Crystal, Space group, Method, B0 [GPa]
MoVSi, F-43m, MACE-MPA-0 (machine-learned potential), 141